First-principles data

crystal & space group & case & functional & remark & calculated band gap [eV] \\
\hline
Cd2ZnSTe2 & Imm2 & - & HISS & - & 1.78 \\
BaSrS2O8 & R-3 & under an applied pressure of 10 GPa & PBEsol0+SOC & - & 9.38 \\
NbTa2C3 & C2/m & - & TM & - & 0.00 \\
fluorine & I4/m & - & HSE06+D3 & doubtful: two programs disagree under rVV10 & 6.59 \\
YGaSi2 & P4/mmm & lattice fixed to that of YGaAl2 & MS-B86bl & - & 0.00 \\
SrRhP & P-6m2 & - & rMS-RPBEl & - & 0.00 \\
Bi2TlO4F & C2/m & on the lattice of Bi2InO4F & HSE06 & - & 2.77 \\
Co2HfSi2 & I4/mmm & +1.5% biaxial strain in the (100) plane, other dimensions held & optB88-vdW & - & 0.00 \\